Simulation summary

c-In2O3, silicon substituting for indium paired with an oxygen self-interstitial, charge state +1, C1 symmetry
functional: HSE06 at r²SCAN's lattice
average Si–O bond length over 4 bonds to the defect Si: 1.723 angstrom
O–O bond length at the defect: 1.436 angstrom

beta-Ga2O3 [#12], silicon substituting for gallium paired with an oxygen self-interstitial, charge +1, at a 4-fold site of Ga and a 3-fold site of O, Cs symmetry
functional: DFT-r2SCAN
average Si–O bond length over 4 bonds to the defect Si: 1.636 angstrom
O–O bond length at the defect: 1.432 angstrom
net integrated spin magnetization: 0 μ_B

HfZrO4 [Pc], La on Zr's site next to Si on Hf's site, polar orthorhombic phase, Hf and Zr in alternate (001) planes, charge -1, C1 symmetry
functional: RPBE at r²SCAN's lattice
average Si–O bond length over 4 bonds to the defect Si: 1.697 angstrom